Calculated properties

When an O atom (bonded to 3 In and 1 Zn at 2.05 to 2.18 Å) in amorphous In-Zn oxide (In:Zn = 1:2) (defect-free, quenched sample 5) is calculated with r2SCAN (remark: such values missed their lab check; a learned potential made the glass), the NQCC C_Q for ¹⁷O is 2.70 MHz and the electric-field-gradient (EFG) asymmetry η is 0.81.
When Ga on Mg's site next to a vacancy of O in MgO (Fm-3m) (charge -1, atom: Ga with 5 O at 2.31 to 2.49 Å and 8 Mg at 2.86 to 2.98 Å, part of the defect) is calculated with r2SCAN (remark: leaves out electrons in basins with no nucleus), the ground-state Bader charge of Ga is 0.13 e.
When an F atom (in F2S; bonded to S; F-S 1.63 Å) of reacted SF4 (split into F2S (on Ni) and 2 × F (on Si)) on clean NiSi(010) (Pnma setting, b the shortest axis) (adsorbate coverage of 0.89 per nm²) is calculated with r2SCAN ΔSCF on r2SCAN+rVV10 geometries (remark: not checked against measurements; the thin slab distorts; the surface is metastable, as it has a lower form; other products may be lower), the ΔEB(F 1s) + Φ(adsorbate-free surface), relative to the average over 4 F bonded to S in gaseous SF₄ is -4.36 eV, the initial-state part of the F 1s shift (relative to F bonded to S in gaseous SF4, a mean over 4 such atoms, after adding the adsorbate-free surface's work function) is -0.88 eV and the final-state (screening) part of the F 1s shift (relative to F bonded to S in gaseous SF4, a mean over 4 such atoms, after adding the adsorbate-free surface's work function) is -3.48 eV.
We ran r2SCAN+rVV10 on the reaction I* + H* → HI(g) (recombinative desorption) at the two atoms of one dimer (Ge-I and Ge-H) on otherwise Cl-covered Ge(001)-2×1 (2.56 nm² cell) (remark: the saddle covers only part of the step) and found that its transition-state interatomic distance of the I–H bond made in the reaction is 1.68 angstrom, its R(Ge-H) in the transition-state geometry, bond broken is 2.49 angstrom, its R(Ge-I) in the transition-state geometry, bond broken is 2.80 angstrom and its minimum possible magnitude of the imaginary frequency at the saddle point is 85 cm-1.
When HCl adsorbed on Si-terminated NiSi2(111) precovered with 7.8 H per nm² (1.15 nm² cell) is calculated with optB88-vdW//rev-vdW-DF2 (remark: the same calculation in rev-vdW-DF2 missed its lab check on clean surfaces), the E_ads (negative if bound) is -0.18 eV and the change in adsorbate binding energy from the clean surface (positive = weakened, negative = strengthened) is 0.05 eV.
When a Si dangling bond with three Si back-bonds in the near-interface region of Si(001) covered by SiO₂ (0.7 Å into the Si from interface 2, total charge 0, reaction: Si-H → bare Si + H in a nearby bond) is calculated with RPBE + transition-state theory with a kT/h prefactor (remark: one path at one site in one model; the same calculation in HSE06 missed its lab check), the log10(k_forward [s⁻¹]), ZPE included, at 125 °C is -12.9 and the log10(k_forward [s⁻¹]), ZPE included, at 400 °C is -2.1.
When vacancy-mediated Ge diffusion in RuTi (Pm3̄m, No. 221) (Ru sublattice, paired with V_Ru, rich limits at the elemental references or the onset of spontaneous vacancy formation, other compounds not considered) is calculated with RPBE on r2SCAN geometries (remark: the same calculation in r2SCAN missed its lab check; an upper bound; diffusion in real samples may be far faster), the Q with thermal equilibrium vacancies (Ru-rich limit) is 6.26 eV and the Q with thermal equilibrium vacancies (Ti-rich limit) is 4.77 eV.
We ran r2SCAN+rVV10 with HSE06 band edges on the point defect Pᵢ in tellurobismuthite (bismuth(III) telluride) (under the most favourable growth conditions for the dopant, Δμ_P = 0 eV relative to the elemental phase) (remark: a lower state may be missing; not checked against measurements) and found that its ΔEf(q = +3) with the Fermi energy at the VBM is 0.70 eV, its ΔEf(q = +2) with the Fermi energy at the VBM is 1.32 eV, its ΔEf(q = +1) with the Fermi energy at the VBM is 1.76 eV, its ΔEf(q = 0) with the Fermi energy at the VBM is 2.21 eV, its ΔEf(q = -1) with the Fermi energy at the VBM is 2.64 eV and its formation energy (EF = Eg/2) is 1.97 eV.
When Va_{O}–Si_{La} in A-type lanthanum(III) oxide (charge +2, at a 6-fold site of O, C1 but nearly Cs symmetry, local vibrational mode: the 2nd highest of 4, mainly a stretch of O-Si) is calculated with HSE06 at r2SCAN's lattice (remark: its lab check passed, but had no case like this), the harm. freq. is 863 cm-1.
When a free-standing (001) slab of tetragonal (P42/nmc) Hf₀.₅Zr₀.₅O₂ with 2 cation layers (indexed with a = 3.6 Å, b = 3.6 Å, c = 5.2 Å, alternating Hf/Zr layers, coverage of 2 H₂O per 26 Å² surface cell on each side) is calculated with r2SCAN+rVV10 (remark: not checked against measurements; it may have no barrier to the lower form; sensitive to the arrangement of H; only metastable; the k-mesh can miss a band edge), the ionization potential (IP) at the face with the higher vacuum level is 5.68 eV, the ionisation potential referenced to the lower of the two faces' vacuum levels is 5.18 eV, the electron affinity of the surface with the higher vacuum level is 1.29 eV, the lower-vacuum-level-side electron affinity is 0.79 eV and the calculated band-gap energy (counting any surface states) is 4.4 eV.
When an O atom (bonded to 4 Zn; 3.64 Å from the defect) at an O vacancy holding one H (charge -1; as H on metal; the missing O was bonded to 1 In, 1 Ga and 2 Zn; nearest metals In at 1.6 Å, Ga at 1.6 Å, Zn at 2.5 Å, Ga at 2.9 Å and Zn at 2.9 Å) in amorphous indium gallium zinc oxide with an atomic ratio of In:Ga:Zn = 1:1:2 is calculated with HSE06 on r2SCAN geometries (remark: such values missed their lab check; a learned potential made the glass; metals trap two of the electrons, and in HSE06 such forms are almost never as stable as charge +1), the NQCC C_Q for ¹⁷O is 3.17 MHz.
When a short-circuited Pt(111)/wurtzite AlN(0001)/Pt(111) capacitor (8 cation planes thick, fcc Pt strained to fit the film, single domain, with 1/3 F added for each outermost cation at its top interface, polarized toward the top interface) is calculated with TASK on r2SCAN+rVV10 geometries (remark: not checked against measurements; an electrode reconstructed), the out-of-plane electric field in the film (negative when opposite to the polarization) is -3.6 MV/cm.
We ran r2SCAN+rVV10 on a Zr atom (bonded to 4 N, and to O of the surface) of intact adsorbed Zr(NEtMe)4 on non-crystalline Al₂O₃ carrying 7.2 OH per nm² of surface (adsorbate coverage of 0.45 per nm²) (remark: one small patch, and a learned potential made the glass; the surface is metastable, as it has a lower form; at best metastable, as a reacted form is lower; a bond of the surface opens) and found that its smallest bonded Zr–N distance is 2.04 angstrom, its largest bonded Zr–N distance is 2.34 angstrom, its adsorbate–surface Zr–O bond length is 2.57 angstrom and its z coordinate relative to the highest non-hydrogen atom of the slab without adsorbate is 1.3 angstrom.
We ran rev-vdW-DF2 on the Ti₅Si₃(0001) slab with one Pt atom substituted at the Ti site 5.1 Å below its Si/Ti-terminated surface and found that its Pt height above the topmost atoms of the clean surface is -5.08 angstrom, its shift of Pt from its lattice site is 0.08 angstrom, its shortest Pt–Si distance is 2.57 angstrom, its shortest Pt–Ti distance is 3.08 angstrom, its atoms-in-molecules (AIM) charge of platinum is -1.30 e and its maximum host-atom displacement is 0.09 angstrom.
When S on N's site next to Sc on Ga's site in wurtzite GaN (P63mc) (charge +1, C3v symmetry, atom: the defect's S, with 3 Ga and 1 Sc as neighbours) is calculated with r2SCAN, the maximum eigenvalue of the atom's 3×3 on-site Hessian block (all other atoms frozen) is 15.9 eV/Å², the on-site IFC (intermediate axis, other atoms fixed) is 15.7 eV/Å² and the lowest eigenvalue of the single-atom Hessian (all other atoms frozen) is 14.9 eV/Å².
When the first intermediate in the aqueous cleavage of the Si-H bond of SiH(SiH3)(OH)-H (a cluster model of silicon) by OH⁻ (3 further explicit waters, etchant at 1 mol/L, associative path; at this point: adduct) is calculated with ωB97M-V/SMD//B3LYP-D4, the Wiberg bond index of the Si–H bond to the leaving group is 0.88, the central Si atomic charge (IAO) is 0.90 e and the partial charge on the leaving hydrogen from intrinsic atomic orbital analysis is -0.21 e.
When the aqueous-phase ligand substitution [VO(H₂O)₅]²⁺ + C₂O₄²⁻ → [VO(C₂O₄)(H₂O)₃] + 2 H₂O (ligand, in any protonation state: oxalate) is calculated with LC-ωPBE-D3(BJ)/SMD//B3LYP-D4 with no outer waters (remark: the same calculation in ωB97M-V/SMD missed its lab check; the method's mean absolute error on like measurements is 10.4 log units), the base-10 logarithm of the binding constant K at 25 °C is 21.8.
When an adsorbed Ta3 cluster on an α-cristobalite SiO₂(101) slab with areal densities of 2.4 nm⁻² for OSi(CH3)3 and 2.4 nm⁻² for OH (no reaction with the surface) is calculated with r2SCAN+rVV10 (remark: this method missed its lab check; may include a change of the surface itself; an atom lies within the surface; rests on an intact structure that is metastable against reacting with the surface; the flat form may be barely stable, or a saddle; the flat form isn't level), the heaped or upright minus flat-lying energy difference is -0.31 eV.
When a Ga vacancy near the SiO₂/GaN(11̄00) interface (interface 2, 1.5 Å into GaN, 4×N coordination) is calculated with HSE06 (remark: one site in one model; one charge is only metastable; the defect moves or rebonds away from this site; this method missed its lab check), the defect level above the GaN VBM for a change of charge from +4 to +3 with atoms frozen in the initial-state geometry is 0.47 eV, the E_rel (q: +4 → +3, after the vertical transition) is 0.89 eV and the configuration coordinate displacement ΔQ for the +4/+3 transition is 2.4 amu^½ Å.
We ran PBEsol on HSE06 geometries on the point defect Pt_{Zn} in zincite (zinc(II) oxide) (charge -1, spin 1/2, about Cs symmetry, nucleus: Zn with 4 O at 1.95 to 2.02 Å, 3.73 Å from the atom with the most spin) (remark: the isotropic part lacks core polarization) and found that its a_iso(⁶⁷Zn) is 11.4 MHz and its ⁶⁷Zn dipolar hyperfine coupling T (A∥ = a_iso + 2T) is 0.96 MHz.
We ran DD-r2SCAN on vanadium on the B site in zinc blende boron monoarsenide (lowest-energy structure taken separately for each charge) (remark: not checked against measurements) and found that its Ω_rel at q = 0 is 17.9 Å^3, its slope of the defect formation energy versus biaxial strain in the (001) plane (tensile positive) for charge state 0 is -250 meV/% and its strain coefficient of the formation energy for uniaxial stress along [110], tension positive, charge state q = 0 is -123 meV/%.
We ran optB88-vdW//rev-vdW-DF2 on SiH₃CH₃(ads) on NbSi₂(101̄2) (Si-term., 3.9 N(CH₃)₂/nm² preadsorbed) (1.53 nm² surface supercell) (remark: the same calculation in rev-vdW-DF2 missed its lab check on clean surfaces; an adsorbed state may be short-lived) and found that its E_ads (negative if bound) is -0.40 eV.
When Si dangling bond with two Si and one O back bonds near the Si(001)/Al₂O₃ interface (0.6 Å into the Si from interface 2, the lower (001) face of Si against Al2O3, total charge 0, reaction: Si• + HCl → Si-Cl + H) is calculated with r2SCAN + harmonic transition-state theory (remark: one path at one site in one model; the released atom ends up bonded, not free; an end point may not be fully relaxed; more than one step, with one saddle converged; the path dips below its end; only H's modes are counted; no tunnelling; not checked against measurements), the reverse H/D kinetic isotope effect at 125 °C is 1.2 and the reverse H/D kinetic isotope effect at 400 °C is 1.3.
We ran HSE06 on an Se atom substituted for the As of an As dangling bond backed by one As, one Ga and one In, near the interface of Al₂O₃ on As-terminated In₀.₅Ga₀.₅As(001) (top interface Al₂O₃/In₀.₅Ga₀.₅As(001) with As termination, no. 1, 0.9 Å on the In₀.₅Ga₀.₅As side) (remark: one site in one model; includes a wider rearrangement of the stack; this method missed its lab check) and found that its ε(0/-2) − E_VBM, In₀.₅Ga₀.₅As is 0.46 eV.